DFT results

Q: What does DFT-r2SCAN give for the (111) surface of Ca₂ZrS₄ (Pbam) (2 S termination above Ca, from the bulk band edges)?
A: The E_vac − E_VBM is 5.49 eV.